compound, system, method, remark, ⁷¹Ga quadrupolar coupling constant C_Q [MHz]
amorphous InGaZnO4 of low density (5.53 g/cm³), "Ga atom (bonded to 4 O at 1.82 to 1.93 Å), defect-free, quenched sample 8", HSE06 on r²SCAN geometries, "such values missed their lab check; a learned potential made the glass; the sign means little, as η is near 1", 23.5